PBEsol gives monoclinic Hf$_{4}$Zn$_{2}$Ga$_{5}$ (space group P2/m) a mean density of states in a window of roughly ±0.4 eV centred on E$_{F}$ of 0.426 states/eV per atom.
r²SCAN predicts that orthorhombic Ce$_{2}$N$_{2}$Cl$_{5}$ (space group Cmmm) (at p = 1 GPa) (remark: doubtful) has a mean density of states in a window of roughly ±0.2 eV centred on E$_{F}$ of 1.084 states/eV per atom.
HSE06@PBE gives tetragonal sodium perrhenate (space group I4$_{1}$/amd) a computed E$_{g}$^dir of 5.626 eV.
r²SCAN gives trigonal SrNiSO$_{6}$ (space group P312) (-0.5% biaxial strain parallel to (0001)) a directional harmonic mean hole mass ⟨1/m$_{h}$*⟩⁻¹ of 2.524 m₀, a strain energy E$_{s}$ of 0.732 meV per atom and an average in-plane stress (σ$_{xx}$ + σ$_{yy}$)/2 (tensile > 0) of -1.694 GPa.
r²SCAN-L gives TaMoCN (space group P63mc) (P3m1 order with 25% unlike pairs) (remark: doubtful: it includes the strain energy of another functional's geometry) an energy relative to the P3m1 ordering with 12% unlike pairs of 19.19 meV per atom.
HSE06 gives monoclinic K$_{2}$Ga$_{2}$As$_{3}$ (space group P2$_{1}$/c) an electron effective mass of 0.18 m₀.
r²SCAN gives monoclinic HfTaNb$_{2}$W$_{4}$ (space group C2/m) a mean density of states in a window of roughly ±0.2 eV centred on E$_{F}$ of 0.920 states/eV per atom.
r²SCAN gives tetragonal CoPd$_{4}$In$_{5}$ (space group P4/mmm) (remark: doubtful: it includes the strain energy of another functional's geometry) an E$_{f}$ of -0.4 eV atom⁻¹.
LDA gives triclinic Ag$_{4}$Al$_{5}$ (space group P-1) a mean density of states in a window of roughly ±0.2 eV centred on E$_{F}$ of 0.297 states/eV per atom.
HSE12s+SOC predicts that tetragonal Ti$_{3}$Pd$_{5}$ (space group P4/mmm) has an average volume per atom of 15 Å³ per atom.
HSE06 gives PSb2Te4 (space group R-3m) a mean density of states in a window of roughly ±0.2 eV centred on E$_{F}$ of 0.477 states/eV per atom.
LAK predicts that monoclinic Hf$_{2}$NbWC$_{4}$ (space group C2/m) (remark: doubtful: it includes the strain energy of another functional's geometry) has an E$_{f}$ of -0.6 eV atom⁻¹.